First-principles data

Compound, Symmetry, System, Theory, Remark, Result
HfTiSe₂Te₂, "Cm, #8", "freestanding sheet, 3-layer slab", rVV10, -, cleavage energy 0.44 J/m2
CsScS₂, "R3m, #160", "(11-20) slab, thickness t = 5.7 Å", r2SCAN+rVV10+SOC, -, electron affinity 2.23 eV
SnGe₇, "C2/m, #12", "neutral Ge monovacancy (site 2 of 5), 32-site supercell", OFR2, -, density of states within about 0.4 eV of the Fermi level 0.181 states/eV per atom
Mg₂Pd₄AuBi, "R-3m, #166", "(11-20) slab, thickness t = 4.5 Å", HSE12s, -, density of states within about 0.2 eV of the Fermi level 0.394 states/eV per atom
ZnAl2O4 spinel, Fd-3m, -, PBEsol0, -, calculated widest gap near the Fermi level 6.618 eV; calculated gap between filled and empty levels 6.618 eV
SrGa2Al, Pnma, -, r2SCAN+SOC, doubtful: it includes the strain energy of another functional's geometry, formation energy -0.49 eV/atom
minium (Pb₃O₄), -, "Se incorporated on the O sublattice (site 2 of 2), 1 out of 16", mBEEF, doubtful: it includes the strain energy of another functional's geometry, substitution energy 2.38 eV
cubic perovskite SrFeO3, Pm-3m, -, PBEsol+DMFT, -, largest lasting moment of a d shell in the paramagnet 3.705 μB; largest instantaneous moment of a d shell 3.871 μB
La₂LuNbO₇, "Ama2, #40", -, DFT-HSE06, -, formation energy -3.49 eV/atom
PdAl₂, "Fm-3m, #225", "(110) slab, thickness t = 10.4 Å", DFT-PBEsol, -, density of states within about 0.2 eV of the Fermi level 0.455 states/eV per atom
ScHfZr₂, "Pnma, #62", "(001) slab, thickness t = 12.8 Å", DFT-r2SCAN, -, mean distance to the nearest neighbour 3.096 Å; distance between the film's outermost nuclei 11.22 Å; shortest distance between two atoms 3.028 Å
Ba₂Pd₃AgSb₄, "P-4m2, #115", "neutral H interstitial, 30-site supercell", DFT-r2SCAN, -, largest shift of a host atom 0.170 Å